Relaxed structures from a DFT study of an As vacancy near the interface of Al2O3 on cation-terminated In0.5Ga0.5As(001)

They can include metastable forms and reference structures, such as a clean host or a free molecule. Learned potentials proposed many of the starting structures, and made any amorphous part.

A periodic cell (Al58As47Ga28H2In28O98, charge +1), relaxed in r2SCAN:
261
Lattice="11.849 0 0 0 11.7451 0 0.4268 0.5867 31.418" pbc="T T T"
In 6.52 5.648 0.026
In 0.487 0.124 0.071
Ga 9.096 3.154 0.112
O 7.879 10.594 0.161
Ga 2.678 3.339 0.274
In 11.44 6.587 0.284
In 6.129 0.054 0.484
Ga 2.903 9.156 0.842
Ga 8.975 9.267 0.875
As 4.385 4.752 1.54
As 7.646 1.813 1.664
As 10.249 4.712 1.681
As 1.68 1.676 1.839
As 1.544 7.464 1.837
As 7.521 7.468 1.764
As 10.552 10.779 1.894
As 4.405 10.614 2.01
In 11.872 3.198 3.142
In 5.908 3.25 3.093
Ga 9.007 0.351 3.232
Ga 3.083 6.074 3.214
Ga 8.862 6.063 3.261
In 5.972 8.946 3.302
In 0.063 9.097 3.328
Ga 2.985 0.326 3.405
As 7.613 10.522 4.636
As 4.437 1.774 4.731
As 10.282 1.817 4.735
As 1.66 4.617 4.652
As 7.499 4.611 4.707
As 10.272 7.555 4.691
As 4.312 7.575 4.757
As 1.662 10.526 4.806
In 5.997 0.206 6.149
In 11.897 6.091 6.139
Ga 8.919 9.044 6.148
In 11.85 0.271 6.176
Ga 2.999 3.181 6.169
Ga 8.882 3.198 6.201
In 5.943 6.101 6.188
Ga 2.989 9.055 6.249
As 1.623 1.716 7.645
As 10.268 4.652 7.645
As 7.541 7.592 7.64
As 10.264 10.51 7.632
As 7.545 1.694 7.66
As 4.342 4.633 7.652
As 1.607 7.564 7.659
As 4.375 10.524 7.667
Ga 2.975 0.237 9.11
Ga 8.901 0.213 9.109
In 5.926 3.153 9.12
In 11.84 3.152 9.116
Ga 2.971 6.085 9.098
Ga 8.898 6.112 9.105
In 5.924 9.016 9.139
In 11.831 9.024 9.109
As 4.315 1.708 10.603
As 10.254 1.675 10.602
As 1.592 4.641 10.567
As 7.505 4.656 10.587
As 4.331 7.5 10.594
As 10.274 7.527 10.601
As 1.594 10.491 10.566
As 7.529 10.494 10.574
In 5.951 0.244 12.029
Ga 2.945 3.207 12.035
Ga 8.861 3.169 12.02
Ga 2.915 8.948 11.997
Ga 8.865 8.985 12.008
In 5.893 6.056 12.146
In 11.891 6.075 12.097
In 11.852 11.932 12.067
As 4.303 10.432 13.35
As 1.621 1.73 13.525
As 7.471 1.782 13.517
As 10.244 4.619 13.545
As 7.561 7.515 13.544
As 10.217 10.427 13.465
As 4.242 4.592 13.643
As 1.57 7.563 13.617
Ga 2.974 11.857 14.812
Ga 8.836 11.944 14.812
In 11.56 2.831 14.893
In 5.907 9.059 14.85
In 5.81 3.11 15.134
Ga 2.958 6.128 15.118
Ga 8.953 6.092 15.093
In 11.603 8.859 15.051
As 1.496 10.481 16.163
As 7.46 10.585 16.258
As 4.46 1.232 16.372
As 4.489 7.553 16.437
As 10.171 1.389 16.52
As 7.581 4.482 16.508
As 10.383 7.269 16.728
Ga 2.876 9.024 17.518
Ga 8.795 8.963 17.453
In 1.855 5.656 17.761
In 6.403 6.367 17.817
In 0.355 12.042 17.878
O 1.318 2.18 18.029
Ga 8.804 2.82 17.971
O 1.559 7.77 18.116
In 6.255 11.956 18.193
Ga 3.275 2.003 18.302
O 7.406 8.062 18.418
O 4.606 3.272 18.839
O 7.818 1.496 18.95
O 3.134 10.093 18.929
H 9.66 3.634 18.977
O 8.773 10.117 19.056
O 3.387 5.972 19.404
O 4.562 0.711 19.529
O 0.9 4.623 19.549
Al 0.917 8.283 19.625
Al 1.069 2.867 19.668
Al 7.311 9.234 19.748
O 5.899 10.268 19.724
Al 4.569 4.726 19.753
O 6.036 5.74 19.841
O 11.347 9.262 19.796
O 11.686 11.72 19.88
Al 10.172 10.651 20.072
Al 4.189 10.77 20.095
O 2.63 2.235 20.163
Al 4.472 2.218 20.606
O 11.873 7.056 20.589
Al 8.063 1.502 20.733
O 11.565 2.511 20.746
O 2.299 8.309 20.794
Al 3.147 6.808 20.928
O 6.343 2.451 21.011
Al 0.514 5.481 21.043
O 9.624 0.523 21.054
O 7.239 8.169 21.205
O 4.205 3.925 21.303
Al 6.235 6.683 21.344
Al 10.947 8.415 21.413
O 9.547 9.645 21.449
Al 11.556 0.818 21.517
O 8.746 3.102 21.513
O 3.294 10.627 21.731
Al 10.467 3.283 21.921
O 2.127 5.658 21.889
O 4.577 6.907 21.937
O 7.389 12.045 21.935
Al 7.136 3.7 22.053
O 11.035 4.945 22.107
O 4.381 1.214 22.174
O 1.35 0.987 22.349
Al 2.208 9.271 22.312
O 6.965 5.445 22.392
O 9.882 7.433 22.468
Al 8.479 8.612 22.525
O 0.385 9.113 22.476
Al 3.107 4.288 22.605
Al 6.051 1.19 22.682
Al 9.067 11.519 22.762
Al 2.938 12.075 22.81
O 10.961 11.491 22.944
O 11.14 2.4 23.27
Al 10.341 6.033 23.408
O 6.68 2.76 23.458
O 2.927 8.157 23.54
O 1.701 3.774 23.599
O 4.306 4.863 23.725
O 8.588 10.034 23.687
Al 1.126 2.063 23.785
Al 3.903 6.674 23.848
Al 11.89 10.295 23.781
O 8.958 1.19 23.939
O 7.654 7.755 23.865
O 1.88 10.42 23.971
Al 7.303 6.073 24.088
O 9.001 5.208 24.189
O 2.877 1.307 24.345
O 6.245 0.512 24.407
O 11.78 6.383 24.396
Al 7.47 1.758 24.657
Al 1.214 5.169 24.729
O 5.384 6.937 24.724
Al 10.405 1.732 24.909
Al 2.459 9.053 25.006
Al 8.236 9.008 25.121
O 12.174 1.457 25.231
O 2.677 6.007 25.194
O 11.082 9.624 25.195
Al 5.141 4.633 25.27
O 6.88 4.855 25.289
O 6.426 9.611 25.418
O 9.531 7.627 25.566
Al 8.624 4.191 25.705
Al 11.446 7.823 25.669
O 10.331 3.419 25.765
Al 3.744 1.479 25.892
Al 5.461 8.243 25.932
Al 6.135 11.276 25.886
O 4.694 3.036 25.97
O 7.934 2.57 26.088
O 1.303 8.369 26.124
O 3.773 8.834 26.141
O 9.814 0.553 26.287
O 1.111 4.345 26.293
O 4.623 11.833 26.562
O 8.661 9.762 26.709
Al 10.354 10.555 26.696
Al 0.796 1.084 26.858
O 4.588 5.39 26.871
Al 2.685 5.15 27.015
O 11.217 6.617 27.03
O 2.45 1.534 27.131
Al 11.49 3.717 27.097
Al 9.45 6.702 27.064
O 6.66 7.513 27.074
O 12.152 11.208 27.061
O 7.002 12.119 27.217
O 8.812 5.083 27.253
Al 8.529 1.319 27.399
Al 2.651 8.165 27.528
Al 4.912 3.694 27.752
O 11.601 2.115 27.865
O 1.981 6.518 27.936
Al 7.697 8.882 28.041
Al 5.671 6.368 28.098
O 3.163 3.862 28.207
O 10.875 9.485 28.212
O 4.24 7.624 28.306
O 6.334 4.648 28.44
Al 12.179 6.264 28.439
O 6.108 9.74 28.427
Al 5.462 12.147 28.38
O 4.96 2.131 28.49
O 8.882 2.713 28.549
O 8.922 7.499 28.477
O 2.015 9.566 28.642
Al 0.412 10.452 28.623
Al 8.08 4.262 28.72
O 11.826 4.548 28.681
Al 3.126 1.995 28.779
O 9.277 12.095 28.848
Al 10.602 1.465 29.236
O 3.754 11.939 29.163
Al 5.229 8.592 29.406
Al 10.044 8.51 29.474
O 8.49 9.543 29.523
O 6.192 7.125 29.736
O 11.503 7.232 29.676
O 11.793 11.814 29.712
Al 3.061 10.499 29.751
Al 8.12 11.194 29.818
O 6.557 12.051 29.846
O 1.75 2.175 29.915
Al 0.671 3.58 30.039
O 8.344 4.778 30.44
O 10.923 2.725 30.573
O 4.197 9.382 30.563
H 4.127 3.264 30.709
O 1.514 4.696 31.088
O 10.461 8.799 31.207
O 2.14 10.772 31.222

A periodic cell (Al58As47Ga28H2In28O98, charge +2, net moment 1 μB), relaxed in r2SCAN:
261
Lattice="11.849 0 0 0 11.7451 0 0.4268 0.5867 31.418" pbc="T T T"
In 6.54 5.633 0.022
In 0.477 0.111 0.061
Ga 9.106 3.136 0.107
O 7.898 10.6 0.143
Ga 2.671 3.317 0.243
In 11.445 6.604 0.28
In 6.149 0.059 0.468
Ga 2.923 9.165 0.861
Ga 8.995 9.28 0.859
As 4.4 4.745 1.521
As 7.665 1.811 1.668
As 10.272 4.712 1.669
As 1.7 1.667 1.831
As 1.564 7.464 1.838
As 7.554 7.469 1.752
As 10.571 10.785 1.894
As 4.439 10.625 2.012
In 0.069 3.222 3.114
In 5.942 3.272 3.073
Ga 9.043 0.372 3.224
Ga 3.128 6.086 3.188
Ga 8.903 6.074 3.245
In 6.02 8.962 3.28
In 0.105 9.117 3.315
Ga 3.029 0.348 3.393
As 1.71 4.639 4.636
As 7.661 10.54 4.625
As 4.486 1.8 4.721
As 10.332 1.846 4.719
As 7.542 4.628 4.699
As 4.357 7.595 4.739
As 10.319 7.575 4.679
As 1.71 10.547 4.798
In 6.066 0.248 6.12
In 11.911 0.313 6.149
Ga 3.06 3.22 6.143
In 0.12 6.132 6.109
Ga 8.984 9.078 6.122
Ga 8.944 3.231 6.179
In 6 6.139 6.16
Ga 3.054 9.084 6.224
As 1.693 1.759 7.623
As 4.406 4.672 7.638
As 10.346 4.692 7.618
As 7.608 7.631 7.615
As 4.45 10.563 7.638
As 10.329 10.552 7.613
As 7.62 1.724 7.651
As 1.675 7.603 7.652
Ga 3.067 0.292 9.057
Ga 8.99 0.257 9.094
In 6.008 3.201 9.083
In 11.924 3.206 9.083
Ga 3.046 6.128 9.074
Ga 8.986 6.167 9.052
In 6.021 9.082 9.1
In 11.914 9.091 9.081
As 7.636 4.683 10.535
As 1.667 10.595 10.528
As 4.412 1.744 10.573
As 10.358 1.72 10.589
As 1.667 4.694 10.562
As 4.428 7.564 10.556
As 10.34 7.599 10.569
As 7.619 10.544 10.581
Ga 3.024 9.076 11.885
In 6.056 0.314 12.022
Ga 3 3.2 11.976
Ga 8.996 3.224 11.999
In 6.066 6.131 12.031
In 11.905 6.111 12.046
Ga 8.966 9.047 12.007
In 11.983 0.308 12.089
As 4.4 10.486 13.335
As 7.614 1.838 13.508
As 4.424 4.605 13.495
As 1.621 7.7 13.476
As 10.342 10.501 13.46
As 1.689 1.862 13.586
As 10.383 4.608 13.562
As 7.659 7.568 13.564
Ga 3.321 6.422 14.602
Ga 3.069 11.949 14.742
Ga 9.044 0.327 14.826
In 5.971 9.093 14.856
Ga 8.979 6 15.006
In 5.994 3.22 15.089
In 11.819 9.053 15.058
In 12.017 3.35 15.256
As 7.595 10.648 16.183
As 4.639 1.301 16.304
As 1.587 10.719 16.258
As 4.483 7.535 16.428
As 10.356 1.63 16.485
As 7.664 4.564 16.581
As 10.345 7.429 16.613
Ga 2.826 8.999 17.394
Ga 8.77 9.088 17.566
In 6.435 6.442 17.864
In 0.313 0.512 18.041
Ga 8.911 2.839 18.041
In 6.396 11.982 18.12
Ga 3.409 1.978 18.174
O 1.471 7.939 18.181
O 7.32 8.224 18.428
In 11.954 6.357 18.468
O 1.6 2.133 18.556
O 7.899 1.501 18.946
O 4.437 3.254 19.016
H 9.678 3.743 19.04
O 2.825 9.978 19.065
O 8.726 10.219 19.129
O 3.437 5.995 19.497
O 4.012 0.806 19.587
Al 1.348 8.998 19.593
O 5.742 10.436 19.644
O 0.708 4.708 19.682
Al 4.613 4.791 19.806
O 6.107 5.8 19.827
O 11.487 9.334 19.836
Al 7.199 9.365 19.812
Al 1.164 3.028 20.029
O 11.676 11.77 19.985
Al 3.984 10.849 20.119
Al 10.192 10.68 20.163
O 11.679 6.952 20.516
Al 4.41 2.264 20.71
Al 8.021 1.47 20.784
O 11.492 2.556 20.792
O 6.283 2.163 20.933
O 2.231 8.274 20.934
Al 3.118 6.79 20.971
O 9.596 0.52 21.125
O 2.6 2.986 21.077
O 7.158 8.253 21.215
Al 0.449 5.512 21.262
O 4.781 4.012 21.426
Al 6.204 6.714 21.394
Al 10.982 8.376 21.384
O 9.567 9.558 21.408
O 8.568 3.105 21.506
Al 11.451 0.898 21.671
O 3.18 10.591 21.756
Al 10.301 3.299 21.946
O 7.373 11.891 21.93
Al 6.73 3.683 21.95
O 2.112 5.657 21.955
O 4.549 6.926 21.985
O 4.332 1.108 22.181
O 10.953 4.92 22.246
O 1.286 0.938 22.389
O 6.934 5.442 22.388
Al 3.055 4.108 22.463
O 9.888 7.419 22.497
Al 8.483 8.572 22.525
O 0.35 9.061 22.53
Al 2.166 9.221 22.452
Al 6.016 1.039 22.656
Al 9.007 11.497 22.836
Al 2.868 12.038 22.864
O 10.886 11.437 23.019
O 11.036 2.289 23.21
O 6.527 2.67 23.381
Al 10.274 6.054 23.521
O 1.609 3.763 23.617
O 2.893 8.103 23.631
O 4.16 4.759 23.715
O 8.576 9.972 23.692
Al 1.092 2.062 23.807
Al 3.824 6.569 23.843
O 7.612 7.699 23.845
Al 11.836 10.242 23.83
O 8.854 1.184 23.952
O 1.845 10.365 24.033
Al 7.253 6.006 24.083
O 8.947 5.188 24.253
O 2.827 1.292 24.363
O 11.771 6.373 24.437
O 6.207 12.179 24.399
Al 7.348 1.77 24.638
O 5.322 6.82 24.729
Al 1.191 5.122 24.754
Al 10.333 1.68 24.908
Al 8.196 8.941 25.121
Al 2.436 9.001 25.095
O 12.113 1.446 25.228
O 11.048 9.565 25.239
Al 5.052 4.609 25.253
O 6.806 4.766 25.26
O 2.643 5.96 25.26
O 6.382 9.538 25.406
O 9.498 7.564 25.553
Al 8.554 4.141 25.718
Al 11.429 7.782 25.714
O 10.265 3.363 25.765
Al 3.711 1.445 25.904
Al 5.425 8.156 25.913
Al 6.098 11.208 25.886
O 4.651 2.999 25.975
O 7.856 2.52 26.092
O 1.272 8.332 26.202
O 3.757 8.761 26.208
O 9.765 0.498 26.27
O 1.056 4.303 26.322
O 4.586 11.785 26.551
O 8.616 9.698 26.71
Al 10.305 10.509 26.715
Al 0.752 1.051 26.85
O 4.553 5.344 26.9
Al 2.642 5.104 27.039
O 2.408 1.485 27.134
Al 11.43 3.671 27.099
Al 9.402 6.648 27.062
O 11.168 6.569 27.053
O 6.607 7.455 27.081
O 12.113 11.175 27.066
O 6.963 12.052 27.219
O 8.756 5.033 27.263
Al 8.481 1.267 27.384
Al 2.622 8.099 27.596
Al 4.881 3.652 27.751
O 11.558 2.071 27.869
O 1.938 6.458 27.985
Al 7.653 8.826 28.05
Al 5.627 6.32 28.128
O 3.127 3.806 28.22
O 10.84 9.447 28.218
O 4.194 7.554 28.389
O 6.072 9.698 28.436
Al 5.432 12.097 28.377
O 4.932 2.082 28.482
O 6.295 4.602 28.475
Al 12.129 6.207 28.458
O 8.887 7.457 28.474
O 8.839 2.655 28.554
Al 12.228 10.416 28.627
Al 8.041 4.21 28.732
O 11.765 4.496 28.695
O 1.977 9.523 28.686
Al 3.097 1.948 28.772
O 9.254 12.034 28.819
Al 10.562 1.419 29.234
O 3.726 11.897 29.159
Al 5.207 8.556 29.431
Al 10.011 8.47 29.472
O 8.45 9.49 29.537
O 6.2 7.104 29.746
O 11.45 7.183 29.688
O 11.762 11.776 29.722
Al 3.036 10.465 29.769
Al 8.095 11.15 29.802
O 6.536 12.013 29.845
O 1.733 2.134 29.927
Al 0.648 3.539 30.033
O 8.34 4.745 30.444
O 10.903 2.679 30.58
O 4.189 9.367 30.587
H 4.142 3.263 30.693
O 1.497 4.656 31.08
O 10.477 8.811 31.193
O 2.144 10.768 31.253

A periodic cell (Al58As47Ga28H2In28O98, charge +2, net moment 1 μB), relaxed in r2SCAN:
261
Lattice="11.849 0 0 0 11.7451 0 0.4268 0.5867 31.418" pbc="T T T"
In 0.477 0.118 0.045
In 6.541 5.623 0.01
Ga 9.109 3.131 0.096
O 7.889 10.598 0.134
Ga 2.664 3.309 0.234
In 11.447 6.601 0.268
In 6.143 0.059 0.456
Ga 8.988 9.277 0.843
Ga 2.924 9.167 0.854
As 4.396 4.736 1.52
As 7.665 1.804 1.665
As 10.273 4.711 1.665
As 7.553 7.46 1.746
As 1.701 1.659 1.83
As 1.565 7.46 1.831
As 10.565 10.78 1.886
As 4.439 10.623 2.015
In 0.066 3.215 3.117
In 5.939 3.263 3.077
Ga 9.038 0.36 3.231
Ga 3.119 6.072 3.194
Ga 8.901 6.068 3.249
In 6.019 8.951 3.282
In 0.098 9.108 3.312
Ga 3.022 0.338 3.404
As 1.704 4.625 4.646
As 7.653 10.53 4.63
As 4.479 1.793 4.724
As 10.328 1.84 4.717
As 7.54 4.618 4.699
As 4.349 7.584 4.733
As 10.312 7.571 4.68
As 1.703 10.53 4.801
In 6.057 0.236 6.145
In 0.106 6.119 6.133
In 11.905 0.305 6.164
Ga 3.056 3.203 6.178
Ga 8.941 3.221 6.201
In 5.986 6.123 6.176
Ga 3.043 9.06 6.246
Ga 8.974 9.066 6.151
As 1.688 1.736 7.64
As 10.332 4.685 7.637
As 7.586 7.616 7.62
As 4.44 10.538 7.642
As 10.323 10.548 7.619
As 7.618 1.713 7.656
As 4.401 4.66 7.657
As 1.664 7.583 7.666
Ga 8.985 0.249 9.132
Ga 3.059 0.253 9.099
In 6.022 3.195 9.121
In 11.932 3.205 9.117
Ga 3.026 6.1 9.125
Ga 8.954 6.154 9.095
In 6 9.058 9.142
In 11.912 9.09 9.11
As 4.426 1.708 10.563
As 10.356 1.718 10.597
As 1.658 4.674 10.605
As 7.615 4.685 10.588
As 4.408 7.542 10.581
As 10.304 7.617 10.56
As 7.606 10.531 10.593
As 1.667 10.557 10.572
Ga 3.055 3.161 12.006
Ga 9.009 3.221 12.046
Ga 2.993 9.001 11.98
In 6.053 0.292 12.07
In 11.976 0.299 12.117
In 6 6.104 12.119
In 11.871 6.156 12.056
Ga 8.948 9.051 12.058
As 4.391 10.457 13.359
As 7.617 1.833 13.522
As 4.354 4.601 13.534
As 1.619 7.61 13.537
As 10.338 10.514 13.488
As 1.706 1.835 13.574
As 10.407 4.611 13.576
As 7.649 7.546 13.584
Ga 3.061 11.921 14.777
Ga 9.121 0.411 14.877
Ga 2.677 5.817 14.933
In 5.893 8.993 14.899
Ga 8.966 5.965 15.034
In 11.832 9.027 15.041
In 5.967 3.227 15.074
In 0.541 3.691 15.169
As 7.617 10.638 16.123
As 4.655 1.287 16.304
As 4.324 7.367 16.326
As 1.581 10.692 16.281
As 10.505 1.872 16.39
As 7.609 4.582 16.596
As 10.336 7.423 16.607
Ga 2.854 8.95 17.391
Ga 8.751 9.08 17.544
In 6.309 6.494 17.824
In 0.291 0.579 17.988
Ga 8.948 2.892 18.008
In 6.467 11.976 18.076
Ga 3.424 1.978 18.166
O 1.46 7.948 18.195
O 7.284 8.24 18.397
O 1.616 2.171 18.529
In 11.928 6.399 18.485
O 7.955 1.517 18.911
O 4.45 3.259 19.008
H 9.668 3.806 19.037
O 2.857 9.967 19.055
O 8.733 10.207 19.115
O 3.436 5.992 19.499
O 3.986 0.82 19.596
Al 1.366 9.026 19.588
O 5.759 10.464 19.633
O 0.706 4.734 19.67
Al 4.622 4.796 19.797
O 6.107 5.816 19.809
Al 7.194 9.37 19.79
O 11.505 9.349 19.853
O 11.676 11.789 19.934
Al 1.178 3.054 20.006
Al 10.203 10.685 20.139
Al 3.998 10.86 20.101
O 11.67 6.964 20.532
Al 4.421 2.274 20.694
Al 8.044 1.482 20.753
O 11.51 2.569 20.778
O 6.302 2.167 20.908
O 2.234 8.285 20.934
Al 3.123 6.802 20.963
O 9.616 0.53 21.109
O 2.607 3.008 21.066
O 7.166 8.264 21.201
Al 0.457 5.524 21.257
O 4.798 4.016 21.417
Al 6.212 6.722 21.372
Al 10.991 8.396 21.391
O 9.576 9.583 21.41
O 8.584 3.113 21.49
Al 11.467 0.902 21.633
O 3.193 10.603 21.749
Al 10.316 3.306 21.93
Al 6.745 3.692 21.926
O 7.395 11.902 21.911
O 2.119 5.672 21.957
O 4.558 6.937 21.979
O 4.35 1.129 22.173
O 10.963 4.928 22.242
O 1.297 0.947 22.368
O 6.947 5.452 22.371
Al 2.178 9.235 22.449
Al 3.065 4.117 22.451
O 9.89 7.437 22.5
Al 8.484 8.588 22.514
O 0.361 9.067 22.54
Al 6.037 1.051 22.629
Al 9.025 11.499 22.811
Al 2.885 12.059 22.84
O 10.904 11.451 23.005
O 11.049 2.304 23.201
O 6.547 2.681 23.361
Al 10.284 6.063 23.507
O 1.619 3.771 23.61
O 2.906 8.115 23.63
O 4.168 4.771 23.704
O 8.581 9.985 23.687
Al 1.092 2.07 23.785
Al 3.833 6.58 23.823
O 7.611 7.71 23.839
Al 11.848 10.258 23.826
O 8.87 1.186 23.938
O 1.853 10.375 24.036
Al 7.267 6.013 24.064
O 8.958 5.2 24.246
O 2.833 1.303 24.347
O 11.777 6.382 24.431
O 6.219 12.191 24.382
Al 7.364 1.778 24.615
Al 1.199 5.13 24.741
O 5.321 6.822 24.728
Al 10.344 1.687 24.889
Al 2.442 9.011 25.091
Al 8.202 8.952 25.11
O 12.122 1.453 25.215
Al 5.058 4.634 25.243
O 6.814 4.778 25.249
O 11.054 9.577 25.234
O 2.65 5.964 25.255
O 6.385 9.549 25.403
O 9.501 7.577 25.548
Al 8.559 4.148 25.705
Al 11.434 7.791 25.702
O 10.269 3.366 25.757
Al 3.716 1.461 25.884
Al 5.429 8.164 25.902
Al 6.104 11.223 25.867
O 4.652 3.018 25.967
O 7.859 2.525 26.078
O 1.278 8.34 26.199
O 3.762 8.77 26.209
O 9.774 0.506 26.263
O 1.059 4.314 26.314
O 4.594 11.804 26.539
O 8.62 9.707 26.706
Al 10.31 10.517 26.703
Al 0.759 1.06 26.835
O 4.558 5.357 26.9
Al 2.646 5.113 27.026
O 11.171 6.579 27.044
O 2.415 1.495 27.121
Al 11.434 3.678 27.086
Al 9.405 6.655 27.051
O 6.606 7.467 27.081
O 12.119 11.185 27.06
O 6.967 12.057 27.213
O 8.762 5.038 27.253
Al 8.486 1.272 27.366
Al 2.627 8.106 27.59
Al 4.884 3.663 27.739
O 11.569 2.08 27.864
O 1.944 6.465 27.98
Al 7.658 8.833 28.041
Al 5.628 6.328 28.122
O 3.129 3.815 28.213
O 10.846 9.454 28.212
Al 12.133 6.214 28.443
O 4.195 7.564 28.394
O 6.085 9.707 28.447
Al 5.434 12.11 28.36
O 4.936 2.095 28.476
O 8.852 2.66 28.544
O 6.301 4.609 28.47
O 8.891 7.46 28.467
Al 12.232 10.424 28.618
Al 8.047 4.213 28.717
O 11.766 4.504 28.687
O 1.98 9.53 28.684
Al 3.101 1.957 28.756
O 9.252 12.039 28.812
Al 10.557 1.428 29.216
O 3.729 11.905 29.15
Al 5.213 8.562 29.43
Al 10.016 8.474 29.461
O 8.459 9.493 29.534
O 6.2 7.106 29.748
O 11.456 7.186 29.68
O 11.76 11.784 29.715
Al 3.041 10.474 29.762
Al 8.09 11.152 29.786
O 6.535 12.026 29.837
O 1.742 2.142 29.923
Al 0.649 3.542 30.017
O 8.342 4.74 30.439
O 10.906 2.681 30.573
O 4.194 9.377 30.587
H 4.149 3.264 30.695
O 1.49 4.652 31.083
O 10.476 8.805 31.189
O 2.149 10.776 31.25
